Calculated properties

When C14H10MnN6Ni (C2/m) is calculated with r2SCAN + spin-orbit coupling, the magnetocrystalline anisotropy constant is 0.0012 MJ/m³ and the E_MCA is 0.0029 meV per magnetic atom.